DFT results

ordered Ge0.2Si0.8C (space group I-4m2, #119) by LDA => formation energy -0.12 eV/atom
AgClSeSr (space group P4/nmm, #129) by GGA-PBE => formation energy -1.42 eV/atom
Si3Ti3W2 (space group P6_3/mcm, #193) by optB88-vdW (remark: doubtful: it includes the strain energy of another functional's geometry) => formation energy -0.49 eV/atom
Cr2MoN3 (space group P-62m, #189), P-62m site ordering, fraction of unlike pairs = 42% by GGA-PBE (remark: doubtful) => formation energy -0.43 eV/atom
epsilon-nickel nitride by PET-OMat-S (machine-learned potential) => formation energy 0.01 eV/atom
ordered InP0.5Sb0.5 (space group P3m1, #156), P3m1 site ordering, fraction of unlike pairs = 12% by r²SCAN => formation energy -0.24 eV/atom
B2 TiRh (space group Pm-3m) by revTPSS => formation energy -0.71 eV/atom [measured: TiRh (phase not stated): formation enthalpy = -143 kJ/mol (calorimetry at 1400 K, high-temperature mixing calorimetry)]
FeMn3NiPd3 (space group Imm2, #44) by PET-OMat-S (machine-learned potential) (remark: not the ground state) => formation energy -0.10 eV/atom
CGe3 (space group P3m1, #156) by PET-MAD-S 1.6 (machine-learned potential) => formation energy 0.56 eV/atom
Ba2ScTaO6 (space group P4/mmm) by LDA => formation energy -3.70 eV/atom
ScAl2Sb3 (space group P-6m2) by MACE-MPA-0 (machine-learned potential) => formation energy -0.24 eV/atom
CuLiSi (space group P-62m, #189) by GGA-PBEsol (remark: doubtful: it includes the strain energy of another functional's geometry) => formation energy -0.13 eV/atom
O6Pb2ScV (space group Amm2, #38) by GGA-PBEsol (remark: doubtful: it includes the strain energy of another functional's geometry) => formation energy -2.24 eV/atom
titanium aluminide (space group Pmm2, #25) by GGA-PBE => formation energy -0.23 eV/atom [measured: TiAl (γ, P4/mmm): formation enthalpy = -0.3903 eV/atom (300 K)]
Mo3S8Ta (space group Pmm2, #25) by r²SCAN (remark: doubtful: it includes the strain energy of another functional's geometry) => formation energy -1.03 eV/atom
AuF4K2 (space group C2/m, #12) by SevenNet-l3i5 (machine-learned potential) => formation energy -1.99 eV/atom